First-principles data

DFT (LDA) gives Bi at the Sn position (BiSn) in C15b Cu₄MgSn (1/4 substitution) a density of states within about 0.4 eV of the Fermi level of 0.212 states/eV per atom.
DFT-PBE predicts that AuIrMo₆ (Pm3̄, no. 200) (remark: doubtful: the average over energy may be far from the value at the Fermi level itself, and can even change the other way) has a density of states within about 0.4 eV of the Fermi level of 1.037 states/eV per atom.
DFT-PBEsol gives a neutral O interstitial defect (Oᵢ) in BTa (Fm3̄m, no. 225) (simulation box of 32 atoms) a density of states within about 0.4 eV of the Fermi level of 0.207 states/eV per atom.
DFT-PBEsol gives P at the O position (PO) (next to 2 Ir and 1 Ru) in IrO₄Ru (Cmmm, no. 65) (in-plane biaxial strain of -1.5%, (100)-oriented ({110} in the tetragonal setting), 1 of 16 sites doped) a density of states within about 0.4 eV of the Fermi level of 0.509 states/eV per atom.
r²SCAN+rVV10 predicts that a neutral B interstitial in NbWMoSi6 (Fmm2) (27-atom cell) has a density of states within about 0.4 eV of the Fermi level of 0.142 states/eV per atom.
DFT-r2SCAN predicts that Nb2CO (R-3m) has a density of states within about 0.4 eV of the Fermi level of 0.305 states/eV per atom.
DFT-PBE predicts that the neutral Se vacancy (VSe) (site 1 of 2) in Hf₂SSeTe₂ (Cm, no. 8) (simulation box of 24 atoms) has a density of states within about 0.4 eV of the Fermi level of 0.352 states/eV per atom.
DFT (LDA) gives a neutral Ti-on-Hf antisite in TiW2HfSi4 (Pmm2) (32-atom cell) a density of states within about 0.4 eV of the Fermi level of 0.505 states/eV per atom.
r²SCAN+rVV10 gives vanadium at the Mo position in MoNbS₂Se₂ (P6̄m2, no. 187) (1/4 substitution) (remark: doubtful: the cells may differ in a second way, such as a distortion that only some of them made, so their differences needn't come from the stated change) a density of states within about 0.4 eV of the Fermi level of 0.535 states/eV per atom.
DFT-PBEsol gives Sb at the W position (SbW) (site 1 of 2) in C₂SiW (P3m1, no. 156) (1/8 substitution) a density of states within about 0.4 eV of the Fermi level of 0.298 states/eV per atom.
DFT-PBEsol gives a neutral Au vacancy in Mg6AuAg (P4/mmm) (32-atom cell) a density of states within about 0.4 eV of the Fermi level of 0.335 states/eV per atom.
rev-vdW-DF2 predicts that Bi substituting for S (next to 3 Nb) in HfNbS4 (P-3m1) (6.25% Bi) has a density of states within about 0.4 eV of the Fermi level of 0.347 states/eV per atom.
TPSS predicts that Zr4TiCN4 (Immm) has a density of states within about 0.4 eV of the Fermi level of 0.336 states/eV per atom.
PW91 predicts that Ag at the Pd position (AgPd) in AlHfPd (F4̄3m, no. 216) (6.25% Ag doping) (remark: doubtful) has a density of states within about 0.4 eV of the Fermi level of 1.073 states/eV per atom.
DFT-PBE gives a neutral Sc-on-Hf antisite defect (ScHf) (site 2 of 3) in Al₁₂Hf₃Sc (P4mm, no. 99) (simulation box of 32 atoms) a density of states within about 0.4 eV of the Fermi level of 0.285 states/eV per atom.
DFT-PBE gives Bi at the Te position (BiTe) (site 3 of 4) in MoTe₄W (P2₁/m, no. 11) (1/16 substitution) a density of states within about 0.4 eV of the Fermi level of 0.364 states/eV per atom.